Simulation summary

[LAK] AlIn4GaP4As2 (Cm, No. 8) (remark: doubtful: it includes the strain energy of another functional's geometry): mixing energy relative to In5GaP4As2 and Al5GaP4As2 in the Cm structure = 22.12 meV/atom